Calculated properties

CaTaAs2 (R-3m) / r2SCAN meta-GGA / interband imaginary permittivity ε″ at 0.5 eV: 19 / interband imaginary permittivity ε″ at 0.75 eV: 19 / interband imaginary permittivity ε″ at 1 eV: 19 / interband imaginary permittivity ε″ at 1.25 eV: 15 / interband imaginary permittivity ε″ at 1.5 eV: 12 / interband imaginary permittivity ε″ at 2 eV: 6.4
Na2VSiO4(CO3) (P21/m) / r2SCAN+U / spin splitting between the valence band edges: 1.23 eV / opposite-spin conduction band edge above the CBM: 0.75 eV
Na2AgPdF6 (P1) / r2SCAN meta-GGA / mean Bader basin volume V_Bader of Na: 8.4 Å^3 / mean Bader basin volume V_Bader of Ag: 18.8 Å^3 / mean Bader basin volume V_Bader of Pd: 12.9 Å^3 / mean Bader basin volume V_Bader of F: 15.4 Å^3
CrPt8 (I4/mmm) / r2SCAN meta-GGA / occupation n_3d per Cr atom: 4.8 / Cr 3d-band center vs. EF (occupied states): -2.27 eV / occupation n_5d per Pt atom: 8.9 / Pt 5d-band center vs. EF (occupied states): -3.53 eV